Simulation summary

* clean Ge(111)-(2×2) with adatoms, reaction P(SiH3)3(g) → P(SiH3)2* + SiH3* (dissociative adsorption; P(SiH3)2 goes to the Ge adatom and SiH3 to the Ge rest atom) at an adatom and the nearest rest atom (bare Ge and bare Ge), 1.66 nm² supercell: r2SCAN+rVV10 product-state bond length of the newly formed P–Ge bond 2.34 angstrom, product-state bond length of the newly formed Si–Ge bond 2.38 angstrom